DFT results

Y₃Pd₄Ge₄ in Immm, orthorhombic; r2SCAN; average interband contribution to Im(ε) in the 800–2500 nm range: 22
NbNiIr₂ in P4/mmm, tetragonal; r2SCAN; average interband contribution to Im(ε) in the 800–2500 nm range: 34
Hf5Ru6Ga in Immm; r2SCAN; average interband contribution to Im(ε) in the 800–2500 nm range: 19
Hf₃RhSi₃ in Cmcm, orthorhombic; r2SCAN; average interband contribution to Im(ε) in the 800–2500 nm range: 41
HfPdAg in C2/m; r2SCAN; average interband contribution to Im(ε) in the 800–2500 nm range: 13
La₂MgNi₃Sn₄ in P4̄m2, tetragonal; r2SCAN; average interband contribution to Im(ε) in the 800–2500 nm range: 23
TiNbRu₂ in P4/mmm, tetragonal; r2SCAN; average interband contribution to Im(ε) in the 800–2500 nm range: 42
Sc2IrAgC in P4/mmm; r2SCAN; average interband contribution to Im(ε) in the 800–2500 nm range: 30
Ta₄CrMn₃ in P4/mmm, tetragonal; r2SCAN; average interband contribution to Im(ε) in the 800–2500 nm range: 21
HfRhPdGa in I4̄m2, tetragonal; r2SCAN; average interband contribution to Im(ε) in the 800–2500 nm range: 29
Ba₂PtBi₃ in Fmmm, orthorhombic; r2SCAN+rVV10; average interband contribution to Im(ε) in the 800–2500 nm range: 16
La7Ru2Ag2 in Cmmm; r2SCAN; average interband contribution to Im(ε) in the 800–2500 nm range: 35
Ta5Sb4 in I4/m; r2SCAN; average interband contribution to Im(ε) in the 800–2500 nm range: 36
La₃Al₅ in Cmcm, orthorhombic; r2SCAN; average interband contribution to Im(ε) in the 800–2500 nm range: 32
Ba2NiCuSb2 in P-6m2; r2SCAN+rVV10; average interband contribution to Im(ε) in the 800–2500 nm range: 12
La3CO2 in Fddd; r2SCAN; average interband contribution to Im(ε) in the 800–2500 nm range: 2.5
MgZnBi in C2/m; r2SCAN+rVV10; average interband contribution to Im(ε) in the 800–2500 nm range: 21
ZrNiAuAl in P6₃mc, hexagonal; r2SCAN; average interband contribution to Im(ε) in the 800–2500 nm range: 23
Ba₂AuGe in Cmcm, orthorhombic; r2SCAN; average interband contribution to Im(ε) in the 800–2500 nm range: 17
D023 ZrAl3 in I4/mmm; r2SCAN; average interband contribution to Im(ε) in the 800–2500 nm range: 23
RhCu3Al6 in Pnnm; r2SCAN; average interband contribution to Im(ε) in the 800–2500 nm range: 29
Ca₃In₂Ga in P3̄m1, trigonal; r2SCAN; average interband contribution to Im(ε) in the 800–2500 nm range: 13
Y₂IrSe in R3̄m, rhombohedral; r2SCAN; average interband contribution to Im(ε) in the 800–2500 nm range: 8.1
Ag₂Au₅Al₂ in C2/m, monoclinic; r2SCAN; average interband contribution to Im(ε) in the 800–2500 nm range: 47